Calculated properties

Formula	System	Method	Remark	Average segregation energy per antisite atom relative to a substitutional site in bulk CuAl2 (negative if bound) [eV]
Cu substituting for Al at the asymmetric 31° grain boundary (-5 -3 4)/(-3 2 1) in θ-CuAl2	lowest arrangement found, 1.81 antisite atoms per nm²	r²SCAN	not checked against measurements	-0.69